First-principles data

## NbTaTl2S5O in #47, at 3 GPa
PET-OMAD-S (machine-learned potential) results
volume: 20.1 Å³ per atom

## iridium platinum nickel silicide (Ir2PtNiSi4) in #6, +4.5% uniaxial strain along [001]
SevenNet-0 (machine-learned potential) results
volume: 14.3 Å³ per atom